Within HSE06-D3//r2SCAN+rVV10, hexafluoroacetylacetone (enol) adsorbed on amorphous SiO2 with 2.1 OSiMe3 and 2.1 OH per nm² (coverage 0.69 per nm², intact) (remark: not checked against measurements; one small patch, and a learned potential made the glass; the surface is metastable, as it has a lower form) is found to have an adsorption energy (negative if bound) of -0.51 eV.